AlB2-type ScB2 (space group P6/mmm) | HSE06 | density of states within about 0.4 eV of the Fermi level: 0.224 states/eV per atom
BaZnSn2 (space group C2/c) | HSE06 (remark: doubtful) | density of states within about 0.4 eV of the Fermi level: 0.234 states/eV per atom
V5Se4 (space group I4/m) | WC | density of states within about 0.4 eV of the Fermi level: 0.778 states/eV per atom
SrLaRu2Si2 (space group P4mm), neutral point defect Vac_Si (site 2 of 2), 24-atom supercell | BEEF-vdW | density of states within about 0.4 eV of the Fermi level: 0.653 states/eV per atom
ZrNb2P (space group Cmcm), neutral point defect P_Nb, 24-atom supercell | PBEsol | density of states within about 0.4 eV of the Fermi level: 0.524 states/eV per atom
PdNi4In (space group F-43m), point defect Cu_Ni, x_Cu = 25% | BEEF-vdW | density of states within about 0.4 eV of the Fermi level: 1.079 states/eV per atom
1T-TaS2, point defect O_S, x_O = 25% | r2SCAN+D3(BJ) | density of states within about 0.4 eV of the Fermi level: 0.558 states/eV per atom
Cu2InSeS2 (space group Cc) | r²SCAN | density of states within about 0.4 eV of the Fermi level: 0.477 states/eV per atom